r²SCAN+D3(BJ) run on CS14 in R-3m, at 1.5 GPa finished: lowest optical phonon at the zone centre (negative if imaginary) = 35.81 cm⁻¹
r2SCAN run on Ca5B3O9F in Cm, at 2 GPa finished: lowest optical phonon at the zone centre (negative if imaginary) = 26.09 cm⁻¹, mean electronic relative permittivity = 2.804, long-wavelength refractive index (mean over directions) = 1.675